Relaxed structures from a DFT study of Mo on Si's site at the Si core of the Frank partial of vacancy type in SiC (P63mc)

They can include metastable forms and reference structures, such as a clean host or a free molecule. Learned potentials proposed many of the starting structures, and made any amorphous part.

The defect in the dipole's cell (C360MoSi359, charge +2), relaxed in r2SCAN:
720
Lattice="15.9459 -19.0004 0.0069 16.0182 19.0004 0.1043 0 0 12.3107" pbc="T T T"
C 15.936 -9.073 0.032
Si 19.473 -8.436 0.049
C 21.252 -8.997 0.052
C 14.197 -6.486 0.051
C 19.481 -6.548 0.072
Si 15.983 -5.93 0.069
Si 21.234 -5.87 0.075
C 16.031 -4.059 0.106
C 21.251 -4.002 0.094
C 10.71 -3.706 0.071
Si 17.795 -3.439 0.111
Si 12.552 -3.338 0.106
C 8.992 2.871 0.118
Si 21.244 3.998 0.147
C 10.69 5.606 0.116
Si 7.116 5.749 0.066
C 16.011 5.929 0.123
C 21.274 5.855 0.105
Si 12.461 6.376 0.119
Si 17.77 6.572 0.115
C 7.127 7.653 0.064
C 12.469 8.252 0.097
C 17.769 8.463 0.091
Si 10.66 8.679 0.087
Si 15.993 9.076 0.091
C 10.663 10.56 0.066
C 17.873 -1.565 0.15
C 12.691 -1.511 0.189
Si 10.987 -0.871 0.248
Si 16.134 -0.936 0.162
Si 21.345 -0.918 0.151
C 16.127 0.929 0.193
Si 14.394 1.551 0.208
Si 19.529 1.554 0.221
C 14.295 3.409 0.163
C 19.491 3.423 0.155
Si 10.74 3.754 0.154
Si 16.034 4.058 0.153
C 11.047 0.916 0.294
C 21.266 0.913 0.302
Si 9.239 1.047 0.398
Si 6.335 0.247 1.222
C 4.493 -0.356 1.35
C 25.265 0.452 1.336
C 7.999 -3.323 1.401
C 2.63 -2.901 1.445
Si 4.457 -2.309 1.418
Si 0.801 0.326 1.43
C 16.784 -16.752 1.47
C 18.617 -14.199 1.52
C 13.232 -14.035 1.501
Si 15.032 -13.484 1.514
Si 20.405 -13.516 1.547
C 15.041 -11.568 1.543
C 9.728 -11.087 1.522
Si 13.287 -10.817 1.538
C 7.944 -8.382 1.5
Si 11.515 -8.144 1.54
C 6.165 -5.674 1.476
Si 7.97 -5.23 1.459
Si 24.225 -1.114 1.538
C 30.912 -0.309 1.547
Si 27.183 0.547 1.494
C 6.349 2.286 1.476
Si 2.664 2.882 1.47
C 20.401 -11.589 1.574
Si 18.607 -10.995 1.562
C 18.598 -9.097 1.581
C 13.266 -8.927 1.556
C 23.924 -8.749 1.601
Si 16.83 -8.457 1.578
Si 22.118 -8.308 1.596
C 16.844 -6.568 1.605
C 22.118 -6.439 1.61
C 11.521 -6.262 1.558
Si 18.61 -5.939 1.614
Si 13.342 -5.832 1.593
Si 23.865 -5.716 1.601
C 18.646 -4.065 1.643
C 13.399 -3.982 1.64
C 23.845 -3.894 1.597
Si 20.394 -3.407 1.643
Si 9.815 -3.02 1.614
Si 25.498 -2.983 1.594
C 29.124 -2.955 1.579
C 27.363 2.529 1.565
Si 29.19 3.033 1.578
Si 8.037 3.315 1.63
Si 23.871 3.813 1.58
C 8.029 5.218 1.618
C 23.93 5.655 1.589
Si 25.749 6.022 1.61
Si 9.778 6.099 1.647
Si 20.412 6.512 1.642
C 9.797 7.98 1.629
Si 7.982 8.373 1.606
C 15.124 8.421 1.634
C 20.417 8.393 1.621
Si 23.992 8.73 1.609
Si 13.331 8.938 1.632
Si 18.655 9.078 1.625
C 13.32 10.838 1.609
C 18.642 10.976 1.606
Si 11.512 11.292 1.603
Si 22.201 11.416 1.602
Si 16.859 11.63 1.605
C 11.498 13.209 1.59
C 16.843 13.554 1.584
Si 13.224 14.069 1.587
Si 18.64 14.171 1.577
Si 14.983 16.747 1.559
Si 15.185 -3.419 1.651
C 15.278 -1.554 1.699
C 20.487 -1.545 1.684
Si 13.554 -0.916 1.726
Si 18.728 -0.939 1.694
Si 16.958 1.563 1.732
C 11.681 3.321 1.705
C 16.896 3.438 1.695
C 22.091 3.362 1.687
Si 13.415 3.992 1.697
Si 18.64 4.058 1.69
C 13.373 5.841 1.663
C 18.64 5.932 1.657
Si 15.127 6.536 1.658
C 9.936 -1.182 1.818
C 13.571 0.926 1.757
C 18.695 0.927 1.751
Si 11.837 1.51 1.808
Si 22.163 1.518 1.872
C 8.765 -0.103 2.065
C 7.304 -0.57 2.579
Si 24.478 1.276 2.827
Si 7.179 -2.523 2.895
Si 3.564 0.31 2.922
C 14.041 -16.69 3.006
Si 15.875 -16.094 3.015
C 15.913 -14.171 3.048
Si 12.38 -13.292 3.046
Si 8.848 -7.848 3.039
C 8.834 -5.949 3.017
Si 5.313 -4.951 3.007
C 5.346 -3.003 2.966
C 1.724 -0.324 2.959
C 28.07 -0.269 3.041
C 3.586 2.239 3
Si 5.4 2.914 3.025
Si 17.712 -13.553 3.063
C 17.717 -11.637 3.094
C 12.382 -11.381 3.071
Si 15.942 -10.967 3.088
Si 21.264 -10.885 3.121
Si 10.637 -10.562 3.063
C 15.936 -9.073 3.109
C 21.252 -8.998 3.129
C 10.601 -8.672 3.072
Si 14.179 -8.365 3.102
Si 19.473 -8.436 3.127
Si 24.799 -8.045 3.141
C 14.197 -6.487 3.129
C 19.481 -6.548 3.15
C 24.801 -6.173 3.138
Si 15.983 -5.931 3.147
Si 10.663 -5.574 3.097
Si 26.522 -5.276 3.135
C 10.71 -3.706 3.149
Si 22.99 -3.321 3.136
C 26.495 -3.342 3.128
Si 28.162 -2.348 3.103
C 23.156 -1.422 3.108
Si 29.972 0.36 3.076
C 24.695 3.093 3.09
Si 26.539 3.334 3.118
C 5.383 4.871 3.079
C 26.598 5.252 3.139
Si 7.116 5.749 3.143
Si 23.07 6.337 3.139
C 7.127 7.653 3.142
C 23.075 8.209 3.146
C 10.663 10.56 3.143
C 21.304 10.849 3.143
C 15.976 10.979 3.147
Si 14.177 11.545 3.145
Si 19.538 11.586 3.141
C 14.152 13.486 3.127
C 19.529 13.507 3.12
Si 15.932 14.183 3.12
C 15.908 16.115 3.1
Si 17.731 16.749 3.087
Si 21.236 -5.869 3.152
C 16.031 -4.06 3.184
C 21.254 -4.001 3.172
Si 17.795 -3.439 3.188
Si 12.552 -3.338 3.183
C 17.872 -1.566 3.228
Si 16.134 -0.936 3.24
Si 21.358 -0.916 3.226
C 8.992 2.871 3.196
C 14.295 3.409 3.24
C 19.492 3.422 3.232
Si 10.74 3.754 3.232
Si 21.244 3.995 3.222
Si 16.034 4.058 3.23
C 10.69 5.606 3.194
C 16.011 5.929 3.201
C 21.274 5.854 3.182
Si 12.461 6.376 3.197
Si 17.77 6.572 3.192
C 12.469 8.252 3.175
C 17.769 8.464 3.168
Si 10.661 8.679 3.165
Si 21.319 8.959 3.155
Si 15.993 9.076 3.169
C 12.691 -1.511 3.267
Si 10.987 -0.871 3.326
C 16.127 0.929 3.271
Si 14.394 1.551 3.286
Si 19.54 1.553 3.298
C 11.047 0.916 3.372
C 21.28 0.916 3.375
Si 9.24 1.047 3.476
Si 6.335 0.247 4.299
C 4.494 -0.356 4.428
C 25.259 0.459 4.411
C 16.782 -16.752 4.548
Si 7.971 -5.23 4.537
C 7.999 -3.323 4.479
C 2.631 -2.901 4.522
Si 4.457 -2.309 4.495
Si 0.791 0.326 4.505
Si 2.662 2.882 4.547
C 18.616 -14.2 4.598
C 13.231 -14.036 4.579
Si 15.031 -13.485 4.591
Si 20.404 -13.516 4.625
C 15.041 -11.569 4.621
C 9.729 -11.093 4.597
Si 18.607 -10.996 4.639
Si 13.286 -10.819 4.615
C 13.266 -8.928 4.633
C 7.945 -8.383 4.578
Si 11.516 -8.144 4.617
C 11.521 -6.262 4.636
C 6.165 -5.674 4.553
C 29.112 -2.936 4.647
Si 24.228 -1.109 4.614
C 30.894 -0.306 4.619
Si 27.182 0.54 4.556
C 6.349 2.286 4.553
C 27.363 2.524 4.642
Si 14.975 16.752 4.634
C 20.401 -11.589 4.651
C 18.598 -9.097 4.659
C 23.924 -8.75 4.678
Si 16.83 -8.457 4.655
Si 22.118 -8.308 4.673
C 16.845 -6.568 4.682
C 22.118 -6.439 4.688
Si 18.61 -5.938 4.692
Si 13.342 -5.832 4.67
Si 23.866 -5.716 4.678
C 18.647 -4.065 4.72
C 13.399 -3.982 4.718
C 23.846 -3.894 4.674
Si 15.184 -3.419 4.728
Si 20.396 -3.407 4.719
Si 9.815 -3.02 4.691
Si 25.498 -2.981 4.67
Si 29.188 3.031 4.654
Si 8.037 3.315 4.708
Si 23.872 3.807 4.651
C 8.029 5.218 4.695
C 23.93 5.651 4.664
C 13.373 5.84 4.741
C 18.64 5.932 4.734
Si 25.751 6.011 4.68
Si 9.778 6.099 4.724
Si 15.127 6.536 4.736
Si 20.412 6.513 4.719
C 9.797 7.98 4.706
Si 7.982 8.373 4.683
C 15.124 8.421 4.712
C 20.417 8.394 4.698
Si 23.993 8.729 4.685
Si 13.33 8.938 4.709
Si 18.654 9.078 4.702
C 13.32 10.837 4.686
C 18.642 10.976 4.684
Si 11.512 11.293 4.68
Si 22.202 11.415 4.679
Si 16.859 11.63 4.682
C 11.498 13.21 4.667
C 16.844 13.554 4.662
Si 13.22 14.079 4.66
Si 18.64 14.171 4.654
C 15.278 -1.554 4.776
C 20.491 -1.545 4.758
Si 13.554 -0.916 4.804
Si 18.731 -0.938 4.77
C 13.571 0.926 4.835
C 18.698 0.927 4.826
Si 16.96 1.563 4.808
C 11.681 3.321 4.783
C 16.895 3.438 4.772
C 22.089 3.363 4.764
Si 13.415 3.992 4.774
Si 18.639 4.058 4.766
C 9.936 -1.182 4.896
Si 11.837 1.51 4.886
Si 22.162 1.519 4.952
C 8.765 -0.103 5.143
C 7.304 -0.57 5.656
Si 24.468 1.279 5.887
C 5.346 -3.003 6.044
Si 7.179 -2.523 5.973
C 1.721 -0.325 6.033
Si 3.562 0.31 5.997
C 14.039 -16.691 6.085
Si 15.873 -16.094 6.092
C 15.912 -14.172 6.126
Si 17.711 -13.553 6.14
Si 12.38 -13.293 6.122
C 12.382 -11.381 6.149
Si 10.637 -10.563 6.138
C 10.601 -8.673 6.149
Si 8.848 -7.848 6.117
C 8.834 -5.949 6.094
Si 5.313 -4.951 6.084
C 28.06 -0.269 6.125
C 3.586 2.238 6.077
Si 5.4 2.914 6.102
C 17.716 -11.637 6.171
Si 15.942 -10.968 6.165
Si 21.264 -10.885 6.199
C 15.936 -9.073 6.187
C 21.252 -8.998 6.207
Si 14.179 -8.365 6.179
Si 19.473 -8.436 6.204
Si 24.799 -8.045 6.218
C 14.197 -6.487 6.207
C 19.481 -6.548 6.227
C 24.801 -6.174 6.215
Si 15.983 -5.931 6.224
Si 21.235 -5.869 6.229
Si 10.663 -5.574 6.174
Si 26.522 -5.277 6.212
C 21.253 -4.001 6.249
C 10.71 -3.706 6.227
Si 22.99 -3.322 6.211
C 26.494 -3.343 6.207
Si 28.159 -2.346 6.181
C 23.153 -1.424 6.183
Si 29.965 0.359 6.154
C 24.693 3.095 6.166
Si 26.537 3.335 6.186
C 5.383 4.871 6.156
C 26.598 5.252 6.215
Si 7.116 5.749 6.221
Si 23.07 6.337 6.214
C 7.127 7.653 6.22
C 23.075 8.209 6.222
C 17.769 8.463 6.246
Si 10.661 8.679 6.242
Si 21.319 8.959 6.232
Si 15.993 9.076 6.246
C 10.664 10.56 6.221
C 21.304 10.849 6.22
C 15.976 10.979 6.225
Si 14.177 11.545 6.22
Si 19.538 11.586 6.219
C 14.151 13.486 6.199
C 19.529 13.507 6.197
Si 15.931 14.183 6.196
C 15.906 16.115 6.174
Si 17.73 16.748 6.162
C 16.031 -4.06 6.261
Si 17.795 -3.439 6.265
Si 12.552 -3.338 6.261
C 17.873 -1.565 6.304
C 12.691 -1.511 6.345
Si 16.134 -0.936 6.316
Si 21.356 -0.917 6.302
C 16.128 0.929 6.348
C 8.992 2.871 6.273
C 14.295 3.409 6.318
C 19.49 3.423 6.309
Si 10.74 3.754 6.309
Si 21.241 3.999 6.295
Si 16.034 4.057 6.308
C 10.69 5.606 6.272
C 16.011 5.929 6.278
C 21.273 5.857 6.259
Si 12.461 6.376 6.275
Si 17.77 6.572 6.27
C 12.469 8.252 6.252
Si 10.987 -0.871 6.404
C 11.047 0.916 6.45
Si 14.395 1.551 6.363
Si 19.536 1.553 6.373
C 21.274 0.915 6.451
Si 9.239 1.046 6.553
Si 6.335 0.247 7.377
C 4.493 -0.356 7.504
C 25.244 0.458 7.482
C 16.782 -16.752 7.625
C 6.165 -5.674 7.631
Si 7.97 -5.231 7.615
C 7.999 -3.323 7.556
C 2.63 -2.901 7.599
Si 4.457 -2.309 7.572
Si 0.795 0.326 7.581
Si 27.16 0.553 7.618
C 6.349 2.286 7.631
Si 2.663 2.882 7.625
C 18.617 -14.2 7.675
C 13.23 -14.036 7.658
Si 15.03 -13.485 7.669
Si 20.404 -13.516 7.702
C 15.04 -11.569 7.699
C 20.401 -11.589 7.729
C 9.729 -11.089 7.673
Si 18.607 -10.996 7.717
Si 13.286 -10.818 7.692
C 18.598 -9.097 7.736
C 13.266 -8.928 7.71
Si 16.83 -8.457 7.733
C 7.945 -8.383 7.655
Si 11.515 -8.145 7.694
C 11.521 -6.262 7.713
Si 13.342 -5.832 7.748
C 23.845 -3.897 7.75
Si 25.497 -2.984 7.746
C 29.119 -2.953 7.717
Si 24.223 -1.115 7.688
C 30.899 -0.309 7.692
C 27.359 2.527 7.722
Si 29.187 3.032 7.731
Si 23.867 3.814 7.721
C 23.929 5.655 7.74
C 11.497 13.208 7.745
C 16.843 13.554 7.738
Si 13.222 14.07 7.734
Si 18.64 14.171 7.731
Si 14.977 16.747 7.71
C 23.924 -8.75 7.756
Si 22.118 -8.308 7.751
C 16.844 -6.568 7.76
C 22.118 -6.44 7.765
Si 18.61 -5.939 7.769
Si 23.865 -5.718 7.754
C 18.646 -4.065 7.798
C 13.399 -3.982 7.795
Si 15.185 -3.419 7.806
Si 20.394 -3.408 7.795
Si 9.815 -3.02 7.769
C 20.487 -1.545 7.834
Si 18.729 -0.938 7.847
Si 8.037 3.315 7.785
C 22.084 3.37 7.838
Si 18.64 4.058 7.844
C 8.028 5.218 7.773
C 13.373 5.84 7.818
C 18.641 5.932 7.812
Si 25.748 6.018 7.753
Si 9.778 6.099 7.802
Si 15.127 6.536 7.813
Si 20.412 6.513 7.796
C 9.797 7.98 7.784
Si 7.982 8.373 7.761
C 15.124 8.421 7.79
C 20.417 8.394 7.776
Si 23.992 8.729 7.762
Si 13.331 8.938 7.786
Si 18.655 9.078 7.78
C 13.32 10.838 7.763
C 18.642 10.976 7.761
Si 11.512 11.291 7.757
Si 22.201 11.415 7.757
Si 16.859 11.63 7.759
C 15.278 -1.554 7.854
Si 13.554 -0.916 7.881
C 13.571 0.926 7.912
C 18.699 0.927 7.905
Si 16.96 1.563 7.887
C 11.681 3.321 7.861
C 16.896 3.438 7.851
Si 13.415 3.992 7.852
C 9.936 -1.182 7.973
Si 11.837 1.51 7.963
Si 22.145 1.528 8.019
C 8.765 -0.102 8.22
C 7.304 -0.57 8.734
Si 24.421 1.298 8.919
C 5.346 -3.003 9.121
Si 7.179 -2.523 9.05
C 1.723 -0.325 9.11
Si 3.564 0.31 9.075
C 14.037 -16.69 9.163
Si 15.877 -16.092 9.17
C 15.912 -14.171 9.203
Si 17.713 -13.553 9.218
Si 12.381 -13.287 9.2
C 17.717 -11.636 9.249
C 12.383 -11.378 9.227
Si 15.943 -10.967 9.242
Si 10.636 -10.562 9.216
C 10.601 -8.673 9.226
Si 8.848 -7.848 9.194
C 8.834 -5.949 9.172
Si 5.312 -4.951 9.162
C 28.091 -0.332 9.182
Si 29.99 0.361 9.232
C 3.586 2.239 9.155
Si 5.4 2.914 9.18
C 24.689 3.101 9.238
C 5.383 4.871 9.234
Si 17.731 16.748 9.24
Si 21.264 -10.885 9.277
C 15.936 -9.073 9.264
C 21.252 -8.998 9.285
Si 14.179 -8.364 9.257
Si 19.472 -8.436 9.282
Si 24.798 -8.046 9.296
C 14.197 -6.487 9.284
C 19.48 -6.549 9.305
C 24.799 -6.173 9.294
Si 15.983 -5.931 9.302
Si 21.234 -5.871 9.307
Si 10.663 -5.574 9.252
Si 26.52 -5.283 9.29
C 16.031 -4.06 9.339
C 21.25 -4.004 9.326
C 10.71 -3.706 9.304
Si 17.795 -3.439 9.343
Si 12.552 -3.339 9.339
Si 22.985 -3.331 9.284
C 26.492 -3.349 9.284
Si 28.168 -2.393 9.253
C 23.139 -1.438 9.252
Si 26.525 3.363 9.25
C 26.596 5.269 9.289
C 10.69 5.606 9.349
Si 7.116 5.749 9.299
C 21.274 5.856 9.338
Si 23.071 6.338 9.293
Si 17.77 6.572 9.348
C 7.127 7.653 9.297
C 23.076 8.209 9.3
C 12.469 8.252 9.33
C 17.769 8.463 9.324
Si 10.66 8.679 9.32
Si 21.32 8.959 9.311
Si 15.993 9.076 9.324
C 10.663 10.56 9.298
C 21.304 10.849 9.298
C 15.976 10.979 9.302
Si 14.177 11.544 9.298
Si 19.538 11.586 9.296
C 14.151 13.486 9.278
C 19.529 13.507 9.275
Si 15.932 14.181 9.274
C 15.907 16.114 9.252
C 17.873 -1.565 9.382
C 12.691 -1.511 9.422
Si 16.134 -0.936 9.394
Si 21.349 -0.919 9.378
C 16.127 0.929 9.426
Si 14.394 1.551 9.441
C 8.992 2.871 9.351
C 14.295 3.409 9.396
C 19.492 3.423 9.388
Si 10.74 3.754 9.387
Si 21.243 3.999 9.374
Si 16.034 4.058 9.386
C 16.011 5.929 9.356
Si 12.461 6.376 9.352
Si 10.987 -0.871 9.481
C 11.047 0.916 9.527
C 21.283 0.916 9.533
Si 19.537 1.554 9.454
Si 9.239 1.046 9.631
Si 6.335 0.247 10.454
C 25.097 0.468 10.527
C 7.999 -3.323 10.634
C 4.493 -0.356 10.582
C 16.783 -16.752 10.703
C 13.235 -14.026 10.736
Si 15.036 -13.48 10.747
C 7.945 -8.382 10.733
C 6.165 -5.674 10.708
Si 7.97 -5.23 10.692
C 2.63 -2.901 10.677
Si 4.457 -2.309 10.65
Si 0.801 0.325 10.658
Mo 27.123 0.54 10.745
C 6.349 2.286 10.709
Si 2.664 2.882 10.702
C 18.617 -14.199 10.753
Si 20.405 -13.516 10.78
C 15.042 -11.566 10.776
C 20.401 -11.589 10.807
C 9.729 -11.089 10.752
Si 18.607 -10.995 10.795
Si 13.287 -10.816 10.77
C 18.598 -9.097 10.814
C 13.266 -8.926 10.788
C 23.924 -8.75 10.834
Si 16.83 -8.457 10.81
Si 22.118 -8.308 10.829
Si 11.515 -8.144 10.772
C 16.844 -6.568 10.838
C 22.119 -6.438 10.843
C 11.521 -6.262 10.791
Si 18.61 -5.939 10.847
Si 13.342 -5.832 10.826
Si 23.866 -5.714 10.834
C 23.845 -3.887 10.83
Si 9.815 -3.02 10.847
Si 25.503 -2.978 10.826
C 29.119 -2.952 10.804
Si 24.168 -1.133 10.773
C 30.907 -0.311 10.771
C 27.345 2.624 10.815
Si 29.2 3.045 10.81
Si 23.873 3.809 10.804
C 23.93 5.652 10.82
Si 25.748 6.019 10.837
Si 7.982 8.373 10.839
Si 23.992 8.73 10.841
C 13.321 10.837 10.841
C 18.642 10.976 10.839
Si 11.512 11.29 10.835
Si 22.201 11.415 10.835
Si 16.859 11.63 10.837
C 11.498 13.207 10.823
C 16.843 13.554 10.816
Si 13.224 14.066 10.816
Si 18.64 14.171 10.809
Si 14.982 16.745 10.789
C 18.646 -4.065 10.875
C 13.399 -3.982 10.873
Si 15.185 -3.419 10.884
Si 20.394 -3.408 10.874
C 15.278 -1.554 10.932
C 20.487 -1.546 10.914
Si 18.728 -0.939 10.925
Si 8.037 3.315 10.863
C 11.681 3.321 10.938
C 16.896 3.438 10.928
C 22.09 3.364 10.92
Si 13.415 3.992 10.93
Si 18.64 4.058 10.923
C 8.029 5.218 10.851
C 13.373 5.841 10.896
C 18.641 5.933 10.89
Si 9.778 6.099 10.88
Si 15.127 6.536 10.891
Si 20.413 6.513 10.875
C 9.797 7.98 10.862
C 15.124 8.421 10.867
C 20.417 8.393 10.854
Si 13.331 8.938 10.864
Si 18.655 9.078 10.858
Si 13.554 -0.916 10.959
C 13.571 0.926 10.99
C 18.696 0.927 10.982
Si 11.837 1.51 11.041
Si 16.958 1.563 10.963
C 9.936 -1.182 11.051
Si 22.132 1.53 11.116
C 8.765 -0.102 11.298
C 7.304 -0.57 11.812
Si 7.179 -2.523 12.128
Si 24.443 1.294 12.111
C 14.041 -16.691 12.238
Si 15.878 -16.092 12.248
C 8.834 -5.949 12.25
Si 5.312 -4.951 12.24
C 5.346 -3.002 12.199
C 1.724 -0.324 12.19
Si 3.564 0.31 12.153
C 3.587 2.239 12.232
C 15.914 -14.17 12.281
Si 17.713 -13.552 12.296
Si 12.383 -13.284 12.282
C 17.717 -11.636 12.327
C 12.384 -11.376 12.304
Si 15.943 -10.966 12.321
Si 10.636 -10.562 12.295
C 10.601 -8.672 12.305
Si 14.179 -8.364 12.335
Si 8.847 -7.848 12.272
Si 10.663 -5.574 12.329
C 23.14 -1.425 12.349
C 28.13 -0.334 12.312
Si 30.005 0.355 12.314
Si 5.4 2.914 12.258
C 24.695 3.104 12.325
C 5.383 4.871 12.311
C 15.908 16.114 12.331
Si 17.732 16.748 12.319
Si 21.264 -10.885 12.354
Si 24.798 -8.045 12.374
C 24.8 -6.172 12.371
Si 26.522 -5.281 12.368
Si 22.985 -3.326 12.372
C 26.496 -3.344 12.362
Si 28.178 -2.393 12.352
Si 26.531 3.377 12.37
C 26.596 5.277 12.382
Si 23.071 6.337 12.372
C 23.076 8.209 12.379
Si 21.32 8.959 12.389
C 21.304 10.849 12.376
C 15.976 10.979 12.38
Si 14.177 11.544 12.377
Si 19.538 11.586 12.374
C 14.152 13.485 12.359
C 19.529 13.507 12.352
Si 15.932 14.181 12.353
